Simulation summary

When Si in place of Ti at the coincidence-lattice heterointerface of C54 TiSi2(001) and N-terminated TiN(111) (one antisite atom per 1.38 nm², matched at 7:19 surface cells, rotated by 4.2°, TiN strained by -3.1% and -3.6%, with a the shortest axis and c the longest) is calculated with r2SCAN meta-GGA (remark: not checked against measurements; an idealized interface, with no sites tried inside the TiN; may depend strongly on the coverage; the fracture surfaces are metastable; the host has moments that may be an artifact; the conductor would break within itself first), the free-surface segregation energy from a substitutional site in bulk TiSi2 (negative if bound) (antisite atom on the TiN fracture surface) is -5.53 eV.